Computed values

With r²SCAN, we obtain for W at the Σ7 (0001) twist GB in hcp Ru (substituting on the most open Ru site, one solute atom per 1.33 nm²) (remark: this method missed its lab check) a dopant or impurity segregation energy, bulk Ru substitutional site as zero (negative if trapped) of -0.08 eV.